bond-breaking step N2H4* → NH2NH* + hydrogen adatom on molybdenum (110) with a preadsorbed CO density of 12.5 nm⁻², lateral cell area: 1.12 nm²
functional: harmonic transition-state theory on RPBE//rev-vdW-DF2
remark: the reactant is unbound in this method, so this means little
200 °C forward rate constant, log10(k/s⁻¹): 0.6
300 °C forward rate constant, log10(k/s⁻¹): 2.8
400 °C forward rate constant, log10(k/s⁻¹): 4.4